CuGaSeS (space group No. 24) was studied in strained cells' levels (r2SCAN, without spin-orbit coupling), where its deformation potential constant for holes equals 1.8 eV.
MgHgO2 (space group No. 194) (temperature: 300, bands: hse06, carriers: holes, doping: 19) was studied in strained cells' levels (r2SCAN, without spin-orbit coupling), where its deformation potential constant for holes equals 1.1 eV.
Within strained cells' levels (r2SCAN, without spin-orbit coupling), LiRhSeS (space group No. 164) (temperature: 300, bands: hse06, carriers: holes, doping: 19) is found to have a deformation potential constant for holes of 0.7 eV.
Within strained cells' levels (r2SCAN, without spin-orbit coupling), Li2Zn2Se3 (space group No. 166) (temperature: 300, bands: hse06, carriers: holes, doping: 19) is found to have a deformation potential constant for holes of 1.7 eV.